Computed values

Q: What does r2SCAN give for Sr2CdWO6(10-2) in P21/c?
A: The surface energy is 1.14 J/m².

Task: estimate the r2SCAN+rVV10 result for NbPdTe5(001) in Pnma.
Answer: surface energy 0.18 J/m²

Task: estimate the r2SCAN result for YSc2Mg2(151) in Cmcm.
Answer: surface energy 1.02 J/m²

Task: estimate the r2SCAN result for HfZnAl(101) in Imma.
Answer: surface energy 1.89 J/m²

Q: What does r2SCAN+rVV10 give for AlAsTe(001) in Pnma?
A: The surface energy is 0.15 J/m².

Task: estimate the r2SCAN result for PbSn15S32(12-32) in R-3m.
Answer: surface energy 0.34 J/m²

Task: estimate the PBEsol result for the (011) surface of Y4CdS2 in Cmcm.
Answer: surface energy 1.11 J/m²

Q: What does r2SCAN+U give for lanthanum iron oxide perovskite(120) in Pnma?
A: The surface energy is 1.32 J/m².

Q: What does r2SCAN give for Bi3Cu4ScW8O32(1-10) in P-1?
A: The surface energy is 0.61 J/m².

Task: estimate the r2SCAN result for TiGeSi(131) in Cmcm.
Answer: surface energy 1.43 J/m²

Task: estimate the r2SCAN+rVV10 result for the (011) surface of Hf4O in Cmce.
Answer: surface energy 2.44 J/m²

Q: What does r2SCAN+rVV10 give for Ag2HgGeSe3S(11-1) in Cm (remark: perhaps lowered by a distortion)?
A: The surface energy is 0.41 J/m².

Q: What does r2SCAN give for hafnium(IV) silicate(100) in I41/amd?
A: The surface energy is 1.16 J/m².

Task: estimate the r2SCAN result for GdHg3(11-20) in P63/mmc.
Answer: surface energy 0.73 J/m²

Q: What does r2SCAN give for BaCuZn2(010) in Cmcm?
A: The surface energy is 0.63 J/m².

Task: estimate the r2SCAN+rVV10 result for zinc monoselenide(11-20) in P63mc.
Answer: surface energy 0.55 J/m²
In experiments on ZnSe (F-43m), the surface energy is 0.6 J/m² ((110) face, fracture energy, fracture experiments).

Task: estimate the r2SCAN result for the (10-11) surface of HfZr4N in P63/mmc.
Answer: surface energy 1.89 J/m²

Q: What does r2SCAN give for Pd2Pt3(105) in I4/mmm?
A: The surface energy is 1.63 J/m².

Q: What does r2SCAN give for CaMgCu4(311) in F-43m?
A: The surface energy is 1.11 J/m².

Q: What does r2SCAN give for the (0001) surface of Ti5Sn3O in P63/mcm?
A: The surface energy is 1.36 J/m².

Task: estimate the r2SCAN result for Li2MnSiS4(101) in I-4 (remark: may be polar).
Answer: surface energy 0.60 J/m²

Q: What does r2SCAN+rVV10 give for ordered Sn0.25Si0.75(001) in P-4m2 (remark: may be polar)?
A: The surface energy is 1.19 J/m².

Task: estimate the r2SCAN+rVV10 result for Bi3In3Se8(0001) in R-3m.
Answer: surface energy 0.24 J/m²

Q: What does r2SCAN give for Er2CuGe6(115) in Amm2?
A: The surface energy is 1.02 J/m².